Computed values

Cu3TaTe2Se2 (space group Cmm2)
functional: HSEsol
theoretical min. direct gap: 2.48 eV
D$_{calc}$: 6.73 g/cc
signed distance to the hull of all other phases (positive above): 2 meV atom⁻¹

orthorhombic Mg$_{3}$Se$_{2}$S (space group Immm)
functional: hybrid DFT (HSE06)
theoretical min. direct gap: 2.92 eV
theoretical E$_{g}$ (with SOC): 2.84 eV